Calculated properties

Task: estimate the MACE-MPA-0 (machine-learned potential) result for the InRuMg2(0001) surface [P63/mmc, #194] (4.2 Å film).
Answer: surface energy γ 0.97 J m⁻²

Q: What does DFT (r2SCAN) give for the PtTa5(110) surface [C2/m, #12] (9.5 Å film)?
A: The surface energy γ is 2.92 J m⁻².